Computed values

r2SCAN+rVV10 predicts that Co3CuIn4 intermetallic [P3m1] has a lattice parameter a of 3.049 angstrom, a D_calc of 8.276 g/cm³ and a mean nearest-neighbor separation of 2.612 angstrom.

HSE06 predicts that ordered Rb0.5Li0.5HBrCl [C2] (-1.2% uniaxial strain along [010]) has a lattice parameter a of 10.58 angstrom, a cell length b of 8.192 angstrom, a cell length c of 5.939 angstrom, a D_calc of 2.514 g/cm³, a mean nearest-neighbor separation of 1.936 angstrom and a minimum distance from Li to its nearest neighbors of 2.481 angstrom.

r2SCAN+rVV10 gives Mo2TiPtSe8 [P2/m] (at 2 GPa) a lattice parameter a of 6.144 angstrom, a cell length b of 3.469 angstrom, a cell length c of 11.60 angstrom, a D_calc of 7.167 g/cm³ and a mean nearest-neighbor separation of 2.528 angstrom.

r2SCAN+rVV10 predicts that NiAlCl6 [C2/m] (+4.5% biaxial strain in the (100) plane) has a lattice parameter a of 11.49 angstrom, a cell length b of 10.74 angstrom, a cell length c of 6.040 angstrom, a D_calc of 2.730 g/cm³, a mean nearest-neighbor separation of 2.284 angstrom and a minimum distance from Ni to its nearest neighbors of 2.238 angstrom.

PBEsol gives URh2Si2 (uranium rhodium silicide) [I4/mmm] a lattice parameter a of 3.962 angstrom, a cell length c of 10.01 angstrom, a D_calc of 10.56 g/cm³ and a mean nearest-neighbor separation of 2.496 angstrom. Measurements on it find a = 4.012, c = 10.06 Å (ThCr2Si2 type).

r2SCAN gives A15 AlMo3 [Pm-3n] (+2.25% biaxial strain in the (111) plane) a lattice parameter a of 4.995 angstrom, a D_calc of 8.399 g/cm³, a mean nearest-neighbor separation of 2.565 angstrom, a minimum distance from Mo to its nearest neighbors of 2.498 angstrom, a maximum first-shell Mo–neighbour separation r_max of 3.112 angstrom and an ε⊥ (normal to the (111) plane) of -1.843 %. In experiments on unstrained AlMo3 (A15, Pm-3n), a = 4.95 Å. In experiments on unstrained AlMo3 (Pm-3n), the density is 8.2 g/cm³.

r2SCAN predicts that Mn6BGe2 [P-62m] has a lattice parameter a of 6.471 angstrom, a cell length c of 3.177 angstrom, a D_calc of 7.002 g/cm³, a mean nearest-neighbor separation of 2.380 angstrom, a minimum distance from B to its nearest neighbors of 2.197 angstrom and a maximum first-shell B–neighbour separation r_max of 2.197 angstrom.

r2SCAN gives VMoNi8 intermetallic [P4/m] a lattice parameter a of 5.631 angstrom, a cell length c of 3.486 angstrom, a D_calc of 9.259 g/cm³, a mean nearest-neighbor separation of 2.474 angstrom, a minimum distance from Ni to its nearest neighbors of 2.469 angstrom and a maximum first-shell Ni–neighbour separation r_max of 2.549 angstrom.